First-principles data

Q: What does ωB97M-V/SMD//B3LYP-D4 give for intermediate, Ta-N cleavage in TaO(OH)<sub>2</sub>-NHTaO(OH)<sub>2</sub> by HCl (aq), oxidized Ta-nitride surface cluster model (3 further explicit waters, etchant at 1 mol/L, its parts already together, a path on which the metal first binds the new group; at this point: with the bond whole and a new group other than water on the metal)?
A: The bond order (Wiberg) of the Ta–N linkage to the departing fragment is 0.51, the IAO atomic charge at the Ta centre is 1.79 e, the leaving N atom charge (IAO) is -0.94 e and the Ta–Cl Wiberg index for the newly created bond is 0.64.

Q: What does r2SCAN+rVV10 give for a loss peak (mostly the O-H stretch of weakly hydrogen-bonded OH bonded to Si) in the infrared difference spectrum (after less before, reacting groups only, field normal to the surface, 20 cm-1 line width) of the step O-HfBr3* + H2S → O-HfBr2(SH)* + HBr (earlier: HfBr4 binds at O-H and loses Br as HBr) on α-cristobalite SiO<sub>2</sub>(101) with a single-silanol density of 4.9 nm⁻² (A<sub>cell</sub> = 1.6 nm²) (remark: such values missed their lab check in r2SCAN+rVV10; the product may have lower forms)?
A: The harmonic vibrational wavenumber ν̃ is 3627 cm^-1.

Task: estimate the DD-r2SCAN result for the gold–boron complex (Au<sub>Si</sub>–B<sub>Si</sub>) in c-Si (overall spin moment 1 μB when the defect charge is +1, 2 μB when it is 0) (remark: the spin is unsure).
Answer: (+1/0) thermodynamic transition level above the valence band edge 0.24 eV and (+1/0) thermodynamic transition level below the conduction band edge 0.91 eV

Task: estimate the HSE result for the arsenic interstitial in paraguanajuatite (Bi<sub>2</sub>Se<sub>3</sub>) (remark: the guest may have taken a host atom's site).
Answer: shortest As–Se bond length, q = +1 2.43 Å

Q: What does PBEsol on HSE06 geometries give for the bismuth–sulfur complex (Bi<sub>Ge</sub>–S<sub>Ge</sub>) in Ge-I (at the measured lattice, charge 0, spin 1/2, about Cs symmetry, nucleus: Bi with 3 Ge at 2.69 to 2.72 Å, part of the defect, 3.58 Å from the atom with the most spin) (remark: this charge is never the stable one; sensitive to the k-mesh)?
A: The local spin population from Voronoi analysis is 0.021 electrons.

Task: estimate the RPBE ΔSCF on r2SCAN+rVV10 geometries result for a surface Co atom (bonded to 9 Co, and to Si and Br of the adsorbate; 0.2 Å above the adsorbate-free surface's top heavy atom) beside reacted SiBr4 (split into BrSi (on Co) and 3 × Br (on Co)) on bare Co(0001) (coverage 1.19 per nm²) (remark: its lab check passed, but had no case like this; other products may be lower; about the mean of a spin-split line).
Answer: Co 2p3/2 CLS relative to the substrate component -0.23 eV

Q: What does LAK on r2SCAN geometries give for an O atom (bonded to 2 In and 1 Ga at 1.81 to 2.13 Å) in a-InGaZnO (In:Ga:Zn = 5:1:6) (pristine structure from quench run 6) (remark: such values missed their lab check; a learned potential made the glass)?
A: The NQCC C_Q for ¹⁷O is 4.31 MHz.

Q: What does optB86b-vdW on r2SCAN geometries give for Y impurity in NbSi<sub>2</sub> (space group P6<sub>2</sub>22, no. 180) (rich limits from the elemental reference phases or the onset of spontaneous vacancy formation, neglecting secondary compound phases) (remark: the same calculation in r2SCAN missed its lab check; this route is in doubt)?
A: The activation energy for Nb-vacancy-mediated diffusion at equilibrium under Nb-rich conditions, referenced to the most stable site is 7.99 eV and the equilibrium E<sub>a</sub> for Nb-vacancy-assisted diffusion from the ground-state site, Si-rich is 6.40 eV.